With hybrid DFT (HSE06), we obtain for Cu2InAlSe2S2 [P1] a magnetic moment per atom of 0.00 Bohr magnetons per atom. With DFT (r2SCAN), we obtain for the Sc-Mg-Pd compound Sc₃Mg₂Pd₃ [#99] a magnetic moment per atom of 0.00 Bohr magnetons per atom.